Calculated properties

- a-InGaZnO4 model prepared by cooling at 270 K/ps, O atom (neighbours Zn at 1.84 Å (which has 3 O), In at 2.09 Å (6 O), In at 2.11 Å (6 O); 3.0 Å from the defect) at an O vacancy (charge 0; the missing O was bonded to 1 In, 1 Ga and 2 Zn; nearest metals Ga at 1.7 Å, In at 1.8 Å, Zn at 2.5 Å, Zn at 2.6 Å and Ga at 3.4 Å), spectrum broadened by 1 eV, photon energies calibrated using the experimental ZnO peak: r2SCAN with a full core hole (remark: not checked against measurements; a learned potential made the glass) oxygen K-edge photoabsorption cross section at peak 1 of 3 1.14 Mb, O K-edge absorption cross section at the 2nd of 3 peaks 0.65 Mb, maximum cross-section of the 3rd of 3 peaks in the O K-edge absorption spectrum 0.63 Mb
- an isolated pair of neutral Zr and Lu atoms, lowest electronic state found, relative to the separate atoms: scalar-relativistic MP2 (remark: not checked against measurements; less sure, as one determinant describes the pair poorly) two-body interaction energy at 2 Å separation -0.086 eV, two-body interaction energy at 2.2 Å separation -0.741 eV